First-principles data

surface step Al(C2H5)3* + RuF5* → Al(C2H5)3F* + RuF4* on the aluminum-terminated (100) face of RuAl / harmonic transition-state theory on r2SCAN+rVV10//rev-vdW-DF2 (remark: the same calculation in rev-vdW-DF2 missed its lab check on barriers; only an estimate, as no saddle converged; further bonds break past the saddle) / log10 of the site-normalized backward rate constant in s⁻¹ at unit coverages, 300 °C -7.3